* Ta2Ru in P-3m1, Pt substituting for Ru, 1 in 12: HSE06 ΔE_sub 0.6 eV
* MgCdS₂ in P-4m2, tetragonal, Au-for-Mg substitution (AuMg), 1/8 substitution: OFR2 (remark: doubtful: it includes the strain energy of another functional's geometry) ΔE_sub 4.1 eV
* CdSnP₂ chalcopyrite, Rh-for-Cd substitution (RhCd), 1/8 substitution: SOGGA (remark: doubtful: it includes the strain energy of another functional's geometry) ΔE_sub 0.2 eV
* Zr₂Ta₂WC₅ in C2/m, monoclinic, Ti-for-Zr substitution (TiZr), 1/6 substitution: r2SCAN ΔE_sub 0.2 eV
* Co2ZrSi2 in I4/mmm, Pt substituting for Co, 1 in 10: HSE06 (remark: doubtful: it includes the strain energy of another functional's geometry) ΔE_sub -0.8 eV
* A15 V₃Co, Pd-for-Co substitution (Pd_Co), 1/8 substitution: r2SCAN ΔE_sub 0.1 eV
* TaMo in I4/mmm, Zr substituting for Ta (8-fold site), 1 in 16: PET-OMAD-S (machine-learned potential) ΔE_sub 0.5 eV
* RhPtSi in F-43m, Ir substituting for Pt, 1 in 8: r²SCAN+rVV10 ΔE_sub 0.5 eV
* CdZnSe2 in C2, Cl substituting for Se (next to 1 Cd and 3 Zn), 1 in 18: vdW-DF3-opt1 (remark: doubtful: it includes the strain energy of another functional's geometry) ΔE_sub 0.4 eV
* gray antimony (Sb), substitutional Ni atom (NiSb), 1/32 substitution: r²SCAN+rVV10 ΔE_sub 1.2 eV
* ScZrS in P4/nmm, tetragonal, Mo-for-Sc substitution (MoSc), 1/8 substitution: mBEEF (remark: doubtful: it includes the strain energy of another functional's geometry) ΔE_sub 3.1 eV
* In₄As₃Sb in Pmm2, orthorhombic, Sn-for-As substitution (SnAs) (site 2 of 2), 1/12 substitution: HSE06 ΔE_sub 1.7 eV
* AgIn₃Sn₂S₈ in R3m, rhombohedral, Pb-for-Sn substitution (PbSn) (6-fold site), 1/4 substitution: PBEsol ΔE_sub 0.1 eV
* antiperovskite Ba₃SnO, P-for-Sn substitution (PSn), 1/7 substitution: HSE06 ΔE_sub 0.3 eV
* ScCoSn₄ in Fmmm, orthorhombic, Fe-for-Co substitution (FeCo), 1/4 substitution: SevenNet-0 (machine-learned potential) ΔE_sub 0.3 eV
* AgZn₂Ga in P4/mmm, tetragonal, Al-for-Zn substitution (AlZn), 1/16 substitution: r2SCAN ΔE_sub 0.2 eV
* Hg₂Ge₂P₃As in C2, monoclinic, N-for-P substitution (NP) (site 2 of 2), 1/12 substitution: PBEsol ΔE_sub 1.3 eV
* Y₅Ru₂Ga in Fmmm, orthorhombic, Al-for-Ga substitution (AlGa), 1/4 substitution: PET-MAD-S 1.6 (machine-learned potential) ΔE_sub 0.5 eV
* alpha-B in R-3m, Ge substituting for B (6-fold site), 1 in 48: r2SCAN ΔE_sub 4.6 eV
* WP₂ in C2/m, monoclinic, Sn-for-P substitution (SnP) (8-fold site), 1/24 substitution: r2SCAN ΔE_sub 1.8 eV
* Sr₃SiO₅ in P4/ncc, tetragonal, H-for-O substitution (HO) (5-fold site), 1/20 substitution: SCAN+rVV10 (remark: doubtful: it includes the strain energy of another functional's geometry) ΔE_sub 6.7 eV
* In₅P₂AsSb₂ in Cm, monoclinic, O-for-P substitution (OP), 1/6 substitution: r2SCAN ΔE_sub -0.6 eV
* CaGe2O5 in Pbam, Au substituting for Ge (6-fold site), 1 in 8: r2SCAN ΔE_sub 6.5 eV
* In₂Ga₅P₃Sb₄ in Cm, monoclinic, O-for-P substitution (OP) (next to 4 In), 1/9 substitution: r2SCAN ΔE_sub -0.6 eV
* Sc₃In₃AlN₇ in R3m, rhombohedral, Ti-for-Sc substitution (TiSc) (site 1 of 3), 1/9 substitution: r2SCAN ΔE_sub 1.0 eV
* RuIrO₄ in Cmmm, orthorhombic, Cl-for-O substitution (ClO) (next to 2 Ir and 1 Ru), 1/16 substitution: SevenNet-l3i5 (machine-learned potential) ΔE_sub 1.7 eV
* ZrTiSe₂Te₂, As-for-Te substitution (AsTe) (site 4 of 4) in a sheet, 1/12 substitution: r2SCAN ΔE_sub 1.0 eV
* Hf₃Ti₂Se₈Te₂, Cl-for-Se substitution (ClSe) (site 1 of 8) in a sheet, 1/16 substitution: r²SCAN+D3(BJ) ΔE_sub -0.8 eV
* Y₆PAs₅ in C2/m, monoclinic, Ba-for-Y substitution (BaY) (site 1 of 2), 1/18 substitution: OFR2 (remark: doubtful: it includes the strain energy of another functional's geometry) ΔE_sub 2.4 eV
* rock-salt CaO in Fm-3m, cubic, Sc-for-Ca substitution (ScCa), 1/16 substitution: rVV10 (remark: doubtful: it includes the strain energy of another functional's geometry) ΔE_sub 0.7 eV
* Ca₄Cu₃Al in Pmm2, orthorhombic, Pt-for-Cu substitution (PtCu) (site 1 of 3), 1/12 substitution: BEEF-vdW (remark: doubtful: it includes the strain energy of another functional's geometry) ΔE_sub -1.8 eV
* W2Rh9Ga in P4/mmm, Zr substituting for W, 1 in 8: r²SCAN+SOC ΔE_sub -1.8 eV